Computed values

r²SCAN+rVV10 gives a surface Ru atom (bonded to 6 Al and 4 Ru, and to F of the adsorbate; level with the adsorbate-free surface's top heavy atom) beside reacted HF (split into F (on Al and Ru) and H (on Ru)) on clean RuAl(110) surface (areal coverage of 1.00 per square nanometer) (remark: other products may be lower) a smallest bond length d(Ru–Al) of 2.50 Å, a largest bonded Ru–Al distance of 2.72 Å, a length of the shortest ruthenium–ruthenium bond of 2.85 Å, a maximum bond distance r_max(Ru–Ru) of 3.04 Å and a r(Ru_surf–F_ads) of 2.42 Å.